A pair of substitutional Ti and P atoms on the Al sublattice of Al [Fm-3m, #225] (2.57 Å pair in a 108-site cell, parent sites 2.82 Å apart, 4 host atoms common to both first shells) was studied in RPBE on rescaled r2SCAN geometries (remark: the same calculation in r2SCAN missed its lab check on indium's pairs in Cu and Ag; takes r2SCAN's k-mesh correction, which is too large for this functional), where its binding energy (positive if they attract) equals 0.152 eV.

Within r2SCAN+rVV10, one Li atom on a free-standing 1H-MoS2 monolayer with an S tetravacancy, two adjacent sites vacant in both the top and bottom faces (remark: this method missed its lab check) is found to have a binding energy (at its deepest site, against the free atom, positive if bound) of 3.01 eV, an energy relative to the free atom (at the transition state for passing through) of -0.55 eV, an energy relative to bulk Li (at its deepest site) of -1.39 eV, an energy relative to bulk Li (at the transition state for passing through) of 1.07 eV, an energy relative to an adatom on the pristine sheet (at its deepest site) of -1.11 eV and an energy relative to an adatom on the pristine sheet (at the transition state for passing through) of 1.36 eV.

one V atom on defect-free freestanding single-layer 1H-WS2 was studied in r2SCAN+rVV10 (remark: this method missed its lab check; a lower state that displaces an atom of the sheet isn't counted), where its binding energy (at its deepest site, against the free atom, positive if bound) equals 1.94 eV and its energy relative to bulk V (at its deepest site) equals 2.97 eV.

Within r2SCAN+rVV10, single Sn atom on freestanding pristine monolayer 1T-PtSe2 (remark: this method missed its lab check; may not be converged) is found to have a binding energy (at its deepest site, against the free atom, positive if bound) of 2.32 eV, an energy relative to the free atom (at the transition state for passing through) of -0.07 eV, an energy relative to bulk Sn (at its deepest site) of 1.07 eV and an energy relative to bulk Sn (at the transition state for passing through) of 3.32 eV.

The Al_Rh + C_i defect complex in Rh [Fm-3m, #225] (108-site supercell, pair separation 4.27 Å, 1 common host neighbor, C coordinated by 6 Rh) was studied in RPBE on rescaled r2SCAN geometries (remark: not checked against measurements), where its binding energy (positive if they attract) equals 0.040 eV.

Within PBEsol on rescaled r2SCAN geometries, the H-H pair (interstitial H) in Cu [Fm-3m] (108-site supercell, 2.58 Å apart, sharing 2 host neighbours, each H beside 6 Cu) (remark: not checked against measurements) is found to have a binding energy (positive if they attract) of 0.001 eV.

Within rev-vdW-DF2 on r2SCAN+rVV10 geometries, one V adatom on unsupported graphene with a double vacancy whose 4 dangling bonds are each capped by one H (remark: the same calculation in r2SCAN+rVV10 missed its lab check) is found to have a binding energy (at its deepest site, against the free atom, positive if bound) of 2.51 eV, an energy relative to the free atom (at the transition state for passing through) of -1.65 eV, an energy relative to an adatom on the pristine sheet (at its deepest site) of -1.24 eV and an energy relative to an adatom on the pristine sheet (at the transition state for passing through) of -0.39 eV.

Within r2SCAN+rVV10, single Cr atom on free-standing ML 1T-HfS2 with a top-bottom S vacancy pair at the shortest possible separation (remark: this method missed its lab check) is found to have a binding energy (at its deepest site, against the free atom, positive if bound) of 2.76 eV, an energy relative to the free atom (at the transition state for passing through) of -1.07 eV, an energy relative to bulk Cr (at its deepest site) of 0.99 eV, an energy relative to bulk Cr (at the transition state for passing through) of 2.68 eV, an energy relative to an adatom on the pristine sheet (at its deepest site) of -0.36 eV and an energy relative to an adatom on the pristine sheet (at the transition state for passing through) of 1.32 eV.